{"compound": "Ge2STe", "space_group": "R3m", "system": "+1.5% biaxial strain in the (0001) plane, other dimensions held", "method": "optB88-vdW", "lowest zone-centre optic mode frequency (negative when imaginary) [1/cm]": 53.96}
{"compound": "MnPd2Ni6", "space_group": "C2/m", "method": "PET-OMat-S (machine-learned potential)", "lowest zone-centre optic mode frequency (negative when imaginary) [1/cm]": 129.4}
{"compound": "AgCd2InSe4", "space_group": "I-42m", "method": "AM05", "lowest zone-centre optic mode frequency (negative when imaginary) [1/cm]": 35.50}
{"compound": "PtAgRu6", "space_group": "P2/m", "method": "DFT (r2SCAN)", "lowest zone-centre optic mode frequency (negative when imaginary) [1/cm]": 66.46}
{"compound": "TiCo4Cu", "space_group": "F-43m", "method": "DFT (r2SCAN)", "remark": "doubtful", "lowest zone-centre optic mode frequency (negative when imaginary) [1/cm]": 135.1}
{"compound": "Sc3Zn2In", "space_group": "P4/mmm", "method": "BEEF-vdW", "lowest zone-centre optic mode frequency (negative when imaginary) [1/cm]": 86.07}
{"compound": "Y6Bi5S", "space_group": "C2/m", "method": "PET-MAD-S 1.6 (machine-learned potential)", "lowest zone-centre optic mode frequency (negative when imaginary) [1/cm]": 43.38}
{"compound": "Sr2RuSe4", "space_group": "I4/mmm", "method": "MACE-MPA-0 (machine-learned potential)", "lowest zone-centre optic mode frequency (negative when imaginary) [1/cm]": -89.86}
{"compound": "Fe7TlN2", "space_group": "P4/mmm", "method": "PET-OMat-S (machine-learned potential)", "lowest zone-centre optic mode frequency (negative when imaginary) [1/cm]": 75.61}
{"compound": "Zr2S2SeTe", "space_group": "P2_1/m", "method": "PET-OMat-S (machine-learned potential)", "remark": "doubtful: it relaxed to a cell whose proportions differ from the given one's by over 8%", "lowest zone-centre optic mode frequency (negative when imaginary) [1/cm]": 34.22}
{"compound": "Au7Cu2", "space_group": "C2/m", "method": "EAM (force field)", "lowest zone-centre optic mode frequency (negative when imaginary) [1/cm]": 62.76}
{"compound": "LaFe2Ga", "space_group": "P63/mmc", "method": "PET-OMat-S (machine-learned potential)", "lowest zone-centre optic mode frequency (negative when imaginary) [1/cm]": 41.81}
{"compound": "B5Al3PSb7", "space_group": "Pmm2", "method": "PET-OMAD-S (machine-learned potential)", "lowest zone-centre optic mode frequency (negative when imaginary) [1/cm]": 64.01}
{"compound": "C14H12N2O4", "space_group": "P-1", "system": "external pressure of 3 GPa", "method": "rVV10", "lowest zone-centre optic mode frequency (negative when imaginary) [1/cm]": 79.15}
{"compound": "tetragonal CHN", "method": "r²SCAN+D3(BJ)", "lowest zone-centre optic mode frequency (negative when imaginary) [1/cm]": 217.3}
{"compound": "NaCdI3", "space_group": "R-3", "method": "DFT (r2SCAN)", "lowest zone-centre optic mode frequency (negative when imaginary) [1/cm]": 38.80}
{"compound": "LiBa2RuO6", "space_group": "Fm-3m", "method": "SevenNet-0 (machine-learned potential)", "lowest zone-centre optic mode frequency (negative when imaginary) [1/cm]": 107.6}
{"compound": "LaY2Co2B2N3", "space_group": "I4/mmm", "method": "PET-OMat-S (machine-learned potential)", "lowest zone-centre optic mode frequency (negative when imaginary) [1/cm]": -146.5}
{"compound": "hcp elemental ruthenium", "system": "biaxially strained by -0.8% in the (0001) plane", "method": "DFT-PBEsol", "lowest zone-centre optic mode frequency (negative when imaginary) [1/cm]": 201.6}
{"compound": "Pd5Ag2S", "space_group": "I4mm", "method": "DFT (r2SCAN)", "lowest zone-centre optic mode frequency (negative when imaginary) [1/cm]": 54.54}
{"compound": "Cd2LuPt", "space_group": "Cmcm", "method": "PET-OMat-S (machine-learned potential)", "lowest zone-centre optic mode frequency (negative when imaginary) [1/cm]": 50.67}
{"compound": "SrV2O4", "space_group": "Cmcm", "method": "DFT-PBEsol", "lowest zone-centre optic mode frequency (negative when imaginary) [1/cm]": 116.9}
{"compound": "C24H15F6O8PTe8", "space_group": "P-1", "method": "rVV10", "lowest zone-centre optic mode frequency (negative when imaginary) [1/cm]": -1013}
{"compound": "Ca4P2BrI", "space_group": "R-3m", "method": "DFT-PBEsol", "lowest zone-centre optic mode frequency (negative when imaginary) [1/cm]": 51.44}